{"compound": "alpha-quartz SiO2", "space_group": "P3221", "system": "B on Si's site next to P on Si's site, charge 0, C1 symmetry, local vibrational mode: the 6th highest of 6, in a phonon gap", "method": "r2SCAN meta-GGA", "remark": "its lab check passed, but had no case like this", "¹¹B→¹⁰B isotope shift of the harmonic frequency for the defect's B atom [cm^-1]": 8.0}
{"compound": "gaseous Ga(OiPr)2⁺", "system": "cation of: diisopropoxogallium", "method": "ωB97M-V//ωB97X-D3(BJ)", "ground-state spin multiplicity (2S + 1)": 1}
{"compound": "amorphous-phase ZrO2", "system": "reaction Zr-O + H2O → Zr-OH + H-O of one molecule with one Zr-O bond, product state for one 2.01 Å Zr–O bond chosen for a low-energy transition state, attacked Zr bonded to 7 O, leaving O bonded to 2 Zr with a bond angle of 150°", "method": "r²SCAN+rVV10", "remark": "a learned potential made the glass; other bonds change too; the molecule falls apart with next to no barrier; the attacked bond doesn't fully break", "Bader atomic charge Q of the attacked zirconium centre [e]": 2.70, "net atomic charge of the leaving O from Bader analysis [e]": -1.31, "net Bader charge on the reacting molecule's O [e]": -1.32, "q_Bader(transferred H) [e]": 0.65}
{"compound": "amorphous HfO2 with 6.7 OH groups/nm²", "system": "O atom (bonded to Mo) of intact adsorbed MoOCl4, adsorbed at an areal density of 0.84/nm²", "method": "r²SCAN ΔSCF on r²SCAN+rVV10 geometries", "remark": "its lab check passed, but had no case like this; one small patch, and a learned potential made the glass; at best metastable, as a reacted form is lower; a bond of the surface opens; less sure, as electrons probably drifted into a level that the hole pulls down", "O 1s core-electron binding energy (CEBE) from the adsorbate-free substrate's vacuum level on a scale anchored to one measured line [eV]": 536.28, "ΔBE(O 1s) vs. the substrate peak [eV]": 1.93, "relaxation contribution to the O 1s chemical shift with respect to the substrate peak [eV]": -0.63}